First-principles data

Formula	Space group	Theory	ε′(633 nm)	Imaginary part of the dielectric constant at a wavelength of 633 nm
CuZr4N2	Cmcm, No. 63	DFT-r2SCAN	2.3	18